Simulation summary

Calculations on Co4 Ni1 Si4 V3 [Pm] with DFT (PBEsol) yield a cell volume per atom of 11.5 Å³ per atom.